Computed values

crystal; system; functional; remark; lowest-energy charge state with the Fermi level at the Si0.5Ge0.5 valence band edge [e]; q(EF = E_CBM), Si0.5Ge0.5 [e]
Ge vacancy near the pseudomorphic Si0.5Ge0.5/Si(001) interface; 7.7 Å into the Si0.5Ge0.5 from interface 1, at a site bonded to 3 Ge + 1 Si; TASK; "one site in one model; shallow levels aren't counted; a nearby site is lower; a lower state of another sort isn't counted; the defect moves or rebonds away from this site"; 0.00; -2